According to SevenNet-0 (machine-learned potential), Pb2K3CsO6 [Pm, No. 6] (remark: doubtful: the cell and its end members may not have kept one structure) has a ΔE_mix vs. Cmcm Cs2PbO3 and Cmcm K2PbO3 of -3.675 meV/atom.